1T-palladium diselenide was studied in rVV10, where its density of electronic states g(E) within roughly 0.4 eV on either side of the Fermi level equals 0.436 states/eV per atom.
Within HSE06, MgLa2N2 (Fmmm) is found to have a density of electronic states g(E) within roughly 0.4 eV on either side of the Fermi level of 0.277 states/eV per atom.